Within WC, a neutral oxygen vacancy defect in SrLa2AlO (space group P4/mmm) (30-atom cell) is found to have a DOS near E_F (about ±0.4 eV) of 0.706 states/eV per atom.

Within HSE06 hybrid DFT, cristobalite-type germania (space group P4_12_12) is found to have a calculated largest gap near E_F of 5.496 eV and a calculated E_LUMO − E_HOMO of 5.496 eV. Experiment gives GeO2 (rutile, P42/mnm) a band gap of 4.68 eV.